DFT results

[HSE06+BSE] BTeF in #160: lowest direct exciton binding energy = 0.468 eV, excitation energy of the lowest-lying bright excitonic state = 2.938 eV, index of refraction at 589 nm (excitons included) = 3.009
[G0W0+BSE] MgBaS2O8 in #148: lowest direct exciton binding energy = 1.230 eV, excitation energy of the lowest-lying bright excitonic state = 8.472 eV, index of refraction at 589 nm (excitons included) = 1.652